[HSE06 on r²SCAN geometries] Si [Fd-3m], recoiling Si atom, bonded to 4 Si, 144-atom cell at 0 K, kicked along [-1 -0.32 -0.49], 54° from pointing at a bonded neighbour, on a line that passes 0.6 Å from the Si atom 4.5 Å ahead, one trajectory after a recoil of 15.7 eV (remark: not checked against measurements): potential energy over the perfect crystal's (at the trajectory's highest frame) = 14.23 eV
[r²SCAN molecular dynamics] HfO2, knocked-on oxygen atom, monoclinic baddeleyite structure, axes a < b < c, β = 99°, bonded to 4 Hf, 192-atom cell at 0 K, kicked about 3° off the line of one of its bonds, towards that neighbour, 3° from pointing at a bonded neighbour, 53° from the c axis, on a line that passes 0.1 Å from the Hf atom 2.1 Å ahead, one trajectory after a recoil of 35.7 eV (remark: the pseudopotentials are a few % off in the closest collision): potential energy over the perfect crystal's (at 312.71 fs) = 14.91 eV, potential energy over the perfect crystal's (at 470.2 fs) = 12.35 eV
[r²SCAN molecular dynamics] AlN [P63mc], knocked-on nitrogen atom, wurtzite structure, bonded to 4 Al, 192-atom cell at 0 K, kicked along [0.11 0.08 -0.19 -1], 10° from pointing at a bonded neighbour, on a line that passes 0.3 Å from the Al atom 1.9 Å ahead, one trajectory after a recoil of 51.4 eV: potential energy over the perfect crystal's (at 2.54 fs) = 10.68 eV, potential energy over the perfect crystal's (at 3.41 fs) = 22.75 eV, potential energy over the perfect crystal's (at 5.44 fs) = 27.73 eV, potential energy over the perfect crystal's (at 8.32 fs) = 7.61 eV, potential energy over the perfect crystal's (at 12.07 fs) = 12.06 eV, potential energy over the perfect crystal's (at 17.76 fs) = 28.22 eV
[r²SCAN molecular dynamics] ordered Si0.5Ge0.5 [F-43m], knocked-on silicon atom, bonded to 4 Ge, 144-atom cell at 0 K, kicked along [-1 -0.72 0.65], 11° from pointing at a bonded neighbour, on a line that passes 0.5 Å from the Ge atom 2.4 Å ahead, one trajectory after a recoil of 20.6 eV: potential energy over the perfect crystal's (at 413.69 fs) = 12.42 eV, potential energy over the perfect crystal's (at 621.56 fs) = 12.30 eV